compound & space group & system & functional & remark & Si-29 contact hyperfine constant [MHz] & A_dip(²⁹Si) (A∥ = A_iso + 2A_dip) [MHz] \\
\hline
diamond cubic Si & Fd3̄m & (B_Si + Zn_Si) complex, charge 0, spin 1/2, about Cs symmetry, nucleus: Si with 4 Si at 2.35 to 2.36 Å, 3.79 Å from the atom with the most spin, mean of 2 alike & PBEsol on HSE06 geometries & the ground state is unsure; probably depends on the cell's size; the isotropic part lacks core polarization & -4.52 & -2.17 \\